Compound, Space group, Method, Result
TiCo6As4, P-6m2, DFT-r2SCAN, Bader volume averaged over Ti sites 10.8 Å^3; Bader volume averaged over Co sites 10.9 Å^3; Bader volume averaged over As sites 15.6 Å^3
C13H13N5O, "P-1, #2", r2SCAN+rVV10, Bader volume averaged over C sites 8.7 Å^3; Bader volume averaged over H sites 5.6 Å^3; Bader volume averaged over O sites 13.6 Å^3; Bader volume averaged over N sites 15.2 Å^3
YPdZnIn, F-43m, DFT-r2SCAN, Bader volume averaged over Y sites 15.0 Å^3; Bader volume averaged over Pd sites 22.9 Å^3; Bader volume averaged over Zn sites 18.3 Å^3; Bader volume averaged over In sites 21.3 Å^3
BaTiIr, "P4/nmm, #129", DFT-r2SCAN, Bader volume averaged over Ba sites 38.3 Å^3; Bader volume averaged over Ti sites 11.1 Å^3; Bader volume averaged over Ir sites 40.7 Å^3
Y2PdTe, "R-3m, #166", r2SCAN+rVV10, Bader volume averaged over Y sites 16.6 Å^3; Bader volume averaged over Pd sites 33.7 Å^3; Bader volume averaged over Te sites 40.0 Å^3
CaRh4B4, "P42/n, #86", DFT-r2SCAN, Bader volume averaged over Ca sites 12.8 Å^3; Bader volume averaged over Rh sites 16.1 Å^3; Bader volume averaged over B sites 8.5 Å^3
C30H18F12N6P2RhS6, C2/m, r2SCAN+rVV10, Bader volume averaged over F sites 15.1 Å^3
Sr2CuRhO6, I4/m, DFT-r2SCAN, Bader volume averaged over Sr sites 15.4 Å^3; Bader volume averaged over Cu sites 7.9 Å^3; Bader volume averaged over Rh sites 9.7 Å^3; Bader volume averaged over O sites 11.9 Å^3
PtSe2, R-3m, r2SCAN+rVV10, Bader volume averaged over Pt sites 17.8 Å^3; Bader volume averaged over Se sites 24.1 Å^3
Na4CuPd3O8, "C2/m, #12", r2SCAN+U, Bader volume averaged over Na sites 7.9 Å^3; Bader volume averaged over Cu sites 11.6 Å^3; Bader volume averaged over Pd sites 12.9 Å^3; Bader volume averaged over O sites 12.7 Å^3
magnesium silver antimonide, "Pnma, #62", DFT-r2SCAN, Bader volume averaged over Mg sites 7.4 Å^3; Bader volume averaged over Ag sites 21.9 Å^3; Bader volume averaged over Sb sites 37.9 Å^3
SrY2Al9, R-3m, DFT-r2SCAN, Bader volume averaged over Sr sites 18.9 Å^3; Bader volume averaged over Y sites 17.5 Å^3; Bader volume averaged over Al sites 21.0 Å^3
Tl2PaF7, "C2/c, #15", DFT-r2SCAN, Bader volume averaged over Tl sites 28.3 Å^3; Bader volume averaged over Pa sites 13.8 Å^3; Bader volume averaged over F sites 13.7 Å^3
MnAsF2, "Pm, #6", r2SCAN+U+rVV10, Bader volume averaged over Mn sites 10.7 Å^3; Bader volume averaged over As sites 32.2 Å^3; Bader volume averaged over F sites 15.2 Å^3
SrPd2Au, R-3m, DFT-r2SCAN, Bader volume averaged over Sr sites 18.1 Å^3; Bader volume averaged over Pd sites 20.3 Å^3; Bader volume averaged over Au sites 22.0 Å^3
Mg3TaPd12, "P4/mmm, #123", DFT-r2SCAN, Bader volume averaged over Mg sites 5.4 Å^3; Bader volume averaged over Ta sites 12.7 Å^3; Bader volume averaged over Pd sites 17.9 Å^3
Ti4ZnIn3, "P4/mmm, #123", DFT-r2SCAN, Bader volume averaged over Ti sites 13.5 Å^3; Bader volume averaged over Zn sites 19.7 Å^3; Bader volume averaged over In sites 23.9 Å^3
DyRuAsO, "P4/nmm, #129", DFT-r2SCAN, Bader volume averaged over Dy sites 14.5 Å^3; Bader volume averaged over Ru sites 17.6 Å^3; Bader volume averaged over As sites 20.3 Å^3; Bader volume averaged over O sites 12.5 Å^3
YMnSi2, Pnma, DFT-r2SCAN, Bader volume averaged over Y sites 15.2 Å^3; Bader volume averaged over Mn sites 13.7 Å^3; Bader volume averaged over Si sites 20.3 Å^3
yttrium orthotantalate, "P21/c, #14", DFT-r2SCAN, Bader volume averaged over Y sites 12.3 Å^3; Bader volume averaged over Ta sites 9.1 Å^3; Bader volume averaged over O sites 13.3 Å^3
C15H21BrO2, P21, r2SCAN+rVV10, Bader volume averaged over C sites 8.7 Å^3; Bader volume averaged over H sites 5.9 Å^3; Bader volume averaged over O sites 15.9 Å^3; Bader volume averaged over Br sites 37.6 Å^3
RaMgBiH, "P3m1, #156", r2SCAN+rVV10, Bader volume averaged over Ra sites 33.3 Å^3; Bader volume averaged over Mg sites 7.9 Å^3; Bader volume averaged over Bi sites 57.2 Å^3; Bader volume averaged over H sites 13.7 Å^3
Ag3TiSe4, "P-43m, #215", r2SCAN+rVV10, Bader volume averaged over Ag sites 23.7 Å^3; Bader volume averaged over Ti sites 10.6 Å^3; Bader volume averaged over Se sites 36.0 Å^3
BaCuScTe3, "Cmcm, #63", r2SCAN+rVV10, Bader volume averaged over Ba sites 27.5 Å^3; Bader volume averaged over Cu sites 15.5 Å^3; Bader volume averaged over Sc sites 11.9 Å^3; Bader volume averaged over Te sites 39.6 Å^3